First-principles data

the reaction Ir(acac)* → Ir(CH3C(O)CC(CH3)O)* + H* on Ir(111), acac: acetylacetonate by harmonic transition-state theory on RPBE//rev-vdW-DF2 => log10(k_1/s⁻¹), forward step, T = 200 °C 3.0, log10(k_1/s⁻¹), forward step, T = 300 °C 4.8, log10(k_1/s⁻¹), forward step, T = 400 °C 6.1, log10 of the site-normalized backward rate constant in s⁻¹ at unit coverages, 300 °C 4.7
monoclinic ZrO2 in P21/c, Os on Zr's site, net spin 1 μB at charge -3 and 0 μB at charge -4, in a metastable form at charge -4 by DFT-r2SCAN (remark: one charge is never the lowest (negative U); it has rearranged away from the named sites; one charge would lose its carrier to a band) => configuration coordinate displacement ΔQ for the -3/-4 transition 2.58 amu^½ Å, largest atom displacement on changing charge state, -3/-4 0.17 Å